G₀W₀@r²SCAN, with spin-orbit coupling where it matters, averaged at 300 K, over all directions run on RbHfAsSe (P21/m), start: r²SCAN, carriers: electrons finished: mean G₀W₀ electron effective mass = 0.59 m0
G₀W₀@r²SCAN, with spin-orbit coupling where it matters, averaged at 300 K run on triclinic Hf₄O₁₆PbZr₃ (P1), start: r²SCAN, carriers: electrons finished: mean G₀W₀ electron effective mass = 6.01 m0